Simulation summary

Q: What does SevenNet-0 (machine-learned potential) give for Sc<sub>3</sub>Zn<sub>2</sub>In [P4/mmm, no. 123] (remark: without LO-TO splitting)?
A: The highest zone-center phonon is 168 cm-1.